Calculated properties

α-cristobalite SiO2(101) with 4.9 single silanols per nm², band of the bend of CH bonded to two C and Ru (mixed with the C-C stretch of CH bonded to two C and Ru; the highest in wavenumber of 5 such; 2 modes per cell) at the reacting site before the step O-Ru(C5H5)* + H2O + H2O → O-Ru(OH)* + CpH + H2O (earlier: RuCp2 binds at O-H and loses Cp as CpH), 1.6 nm² cell; r²SCAN+rVV10; proportion of the band due to the named motion 56 %
reaction cyclo[C(CHCH2)CHCHCHCH]* → cyclo[C(CCH2)CHCHCHCH]* + H* on Ni-terminated δ-Ni2Si(100) (axes b < a < c) precovered with 15.3 Si per nm², 1.05 nm² of surface per periodic cell; harmonic transition-state theory on optB88-vdW//rev-vdW-DF2 (remark: the same calculation in rev-vdW-DF2 missed its lab check on clean surfaces' barriers; the surface itself rearranges; the barrier may be too high, as the path starts above the reactants' lowest state); log10(k_rev/s⁻¹) at 300 °C, per site at unit coverages 2.6
Ti3SiC2 [P63/mmc], H migration by the interstitial mechanism; RPBE on rescaled r²SCAN geometries (remark: not checked against measurements); diffusion barrier in the (001) plane without zero-point correction 0.34 eV; E_m in the (001) plane (incl. r2SCAN ZPE) 0.33 eV
GaN:Zn,Zr (8.33 and 8.33 cat%, respectively), layered hexagonal structure with the layers fixed flat, epitaxially strained to the (0001) plane of the wurtzite phase at +2% biaxial strain, single Ga40Zn4Zr4N48 SQS; r²SCAN+rVV10; Bader charge of Ga (average) 1.69 e; Bader charge of Zn (average) 1.13 e; Bader charge of Zr (average) 2.32 e; Bader charge of N (average) -1.70 e
bare Au(111) surface, ordered monolayer of the amine C18H39N (R-NH2 → RNH2*, R = octadecyl), packing density 3.92 molecules/nm², 2 per supercell; r²SCAN+rVV10 on rev-vdW-DF2 geometries (remark: not checked against measurements; without the herringbone reconstruction; not every molecule is bonded to the surface); reaction energy per molecule relative to the uncoated surface and gas-phase molecules (negative = favorable) -2.13 eV
hexagonal La2O3 [P-3m1], complex formed by an aluminum dopant on a lanthanum site and an yttrium dopant on a lanthanum site, charge +1, spin 1/2, about C1 symmetry, nucleus: La with 7 O at 2.33 to 3.17 Å, 3.17 Å from the atom with the most spin; PBEsol on HSE06 geometries (remark: a lower, rearranged state exists; the isotropic part lacks core polarization); isotropic HFCC for lanthanum-139 -9.39 MHz; b(¹³⁹La) (A∥ = a_iso + 2b) 2.10 MHz
reaction Ni(CH2CHCH)(Cp)* → Ni(Cp)* + CH2CHCH* on Ni/Si-terminated NiSi(010) (axes b < a < c); rev-vdW-DF2 (remark: this method missed its lab check; an adsorbate's ring lies on the surface, and has nearly left its metal); energy barrier for the surface reaction from the adsorbed initial state 0.61 eV
H-covered Si(001)-2×1, strained by −3.0% in its plane, neutral Ga atom on Si's site, 2.22 nm² cell; rev-vdW-DF2//r²SCAN+rVV10 (remark: r2SCAN+rVV10 missed its lab check); segregation energy from the ninth atomic layer to the top atomic layer (negative if favourable) -0.05 eV; E_seg(9→2), negative if favourable 0.02 eV; segregation energy from the ninth atomic layer to the third atomic layer (between the dimer rows), negative if favorable -0.16 eV; surface segregation energy from the 9th to the 3rd atomic layer (below a dimer row), negative if favored 0.14 eV; E_seg from layer 9 to layer 4 between dimer rows, negative if favourable -0.09 eV; layer-9-to-layer-4 segregation energy at an under-row site, negative for favourable segregation 0.16 eV
amorphous La2Si2O7, reaction La-O + H2S → La-SH + H-O of one molecule with one La-O bond, at one 2.41 Å bond picked for a low transition state, with the attacked La bonded to 7 O, and the leaving O to 1 Si and 2 La at angles of 97° and 121° to the bond; r²SCAN+rVV10 (remark: not checked against measurements; a learned potential made the glass; other bonds change too; the search is unsure in glasses with a metal); E(pre-reaction complex) − E(empty glass) − E(free molecule) -0.58 eV
CdTe, germanium dopant on a cadmium site, charge +2, atom: Te with 1 Ge at 2.66 Å and 3 Cd at 2.98 Å, 2.7 Å from the defect; r²SCAN ΔSCF (remark: such values missed their lab check, which had only other elements); Te 3d BE shift due to initial-state effects, relative to the perfect lattice 1.22 eV
c-In2O3, complex formed by an aluminum dopant on an indium site and a zinc dopant on an indium site, charge 0, spin 1/2, on the In site with 6 O at a mean 2.18 Å and the In site with 6 O at a mean 2.19 Å, about C1 symmetry, nucleus: Zn with 4 O at 2.01 to 2.14 Å, part of the defect, 2.65 Å from the atom with the most spin; DD-PBE0 on HSE06 geometries (remark: a lower, rearranged state exists); ⁶⁷Zn quadrupolar coupling constant C_Q -19.5 MHz; Voronoi spin population of the atom -0.001 electrons
substrate-free film of 6 cation layers cut parallel to (10-10) from a wurtzite-type GaN crystal (P63mc), dopants in the surface cation layer: 1 Al for Ga in a bare 2×1 cell of 33 Å²; LDA on r²SCAN+rVV10 geometries (remark: the same calculation in r2SCAN+rVV10 missed its lab check); Al segregation energy ΔE_seg (mid-film reference, negative when energetically preferred) -0.096 eV per Al